{"formula": "monoclinic KFe3(HAsO4)2(AsO4)2", "sg": "C2/c", "xc": "HSE06 hybrid DFT", "size of the largest magnetic moment inside any iron atomic sphere [Bohr magnetons]": 4.05, "size of the largest magnetic moment inside any oxygen atomic sphere [Bohr magnetons]": 0.13}
{"formula": "tetragonal Ba2AgZn4Al3", "sg": "P-4m2", "xc": "r2SCAN meta-GGA", "Bader partial charge averaged over Ba sites [e]": 1.20, "Bader partial charge averaged over Ag sites [e]": -0.48, "Bader partial charge averaged over Zn sites [e]": -0.70, "Bader partial charge averaged over Al sites [e]": 0.30}
{"formula": "tetragonal Cu2Si", "sg": "I41/amd", "xc": "r2SCAN meta-GGA", "bulk resistivity times mean free path along the axis where the product is largest [×10⁻¹⁶ Ω m²]": 12.5}
{"formula": "monoclinic CaAl2TiO6", "sg": "C2/c", "xc": "r2SCAN meta-GGA", "enthalpy of formation [eV per atom]": -3.29}